ferroelectric orthorhombic hafnium dioxide, Hf-site vacancy, charge -3, spin 1/2, about C1 symmetry, nucleus: O with 4 Hf at 2.16 to 2.27 Å and 1 O at 2.20 Å, 2.2 Å from the atom with the most spin by r2SCAN on HSE06 geometries (remark: this charge is never the stable one; the electron may be partly the host's own; in a test radical the isotropic part was over 25% off the all-electron value) -> isotropic ¹⁷O hyperfine coupling a -59.9 MHz, axial ¹⁷O hyperfine coupling b (A∥ = a + 2b) -31.9 MHz
alpha-aluminium oxide (R-3c, No. 167), Al-site vacancy, charge +3, spin 2, about C1 symmetry, nucleus: O with 3 Al at 1.88 to 1.96 Å, with the most spin, mean of 3 alike by PBEsol on HSE06 geometries (remark: a lower, rearranged state exists; the state is in doubt; the ground state is unsure) -> isotropic ¹⁷O hyperfine coupling a -7.56 MHz, axial ¹⁷O hyperfine coupling b (A∥ = a + 2b) -22.3 MHz, quadrupole coupling eQVzz/h of ¹⁷O -8.40 MHz, net spin on the atom (in its Voronoi cell) 0.624 electrons
quartz (silicon dioxide) (P3_221, No. 154), interstitial H atom next to Hf on the Si site, charge 0, spin 1/2, about C1 symmetry, nucleus: O with 2 Si at 1.61 Å, 2.53 Å from the atom with the most spin by r2SCAN on HSE06 geometries (remark: this charge is never the stable one; in a test radical the isotropic part was over 25% off the all-electron value) -> isotropic ¹⁷O hyperfine coupling a -4.94 MHz, axial ¹⁷O hyperfine coupling b (A∥ = a + 2b) -3.19 MHz
HfZrO4 (Pc), interstitial H next to interstitial H, polar orthorhombic phase, Hf and Zr in alternate (001) planes, charge -1, spin 1/2, about C1 symmetry, nucleus: O with 1 H at 2.02 Å, 2 Hf at 2.06 to 2.07 Å and 1 Zr at 2.25 Å, 2.25 Å from the atom with the most spin by r2SCAN on HSE06 geometries (remark: this charge is never the stable one; in a test radical the isotropic part was over 25% off the all-electron value) -> isotropic ¹⁷O hyperfine coupling a -17.8 MHz, axial ¹⁷O hyperfine coupling b (A∥ = a + 2b) -3.22 MHz